Simulation summary

* Si0.5Ge0.5(100)-(2×1), with one H on each dimer atom, then modified (added HCl: 2.4 per nm²), recoil ejection of GeH2 from the surface, kick along the outward normal to the group GeH2 as a whole, which has 2 Ge-Ge bonds to the surface and whose Ge lies 3.11 Å below the highest atom, 1.22 nm² cell at 0 K, one trajectory after a recoil of 5.174 eV: r2SCAN molecular dynamics magnetic moment within the GeH2's atomic spheres (at 248.9 fs) 0.00 μB, magnetic moment within the GeH2's atomic spheres (at 304.2 fs) 0.00 μB, magnetic moment within the GeH2's atomic spheres (at 359.31 fs) 0.00 μB